First-principles data

With HSE06, we obtain for the (210) surface of tetragonal perovskite TiSnO3 [P4mm] (ending in half a plane of SnO over TiO2, from the bulk band edges) an IP of 5.7 eV.